Nd4Si3S12 (R3c): theory against experiment

Density
- calculated, r²SCAN: 4.09 g/cm³
- experiment: 4.25 g/cm³ (rhombohedral)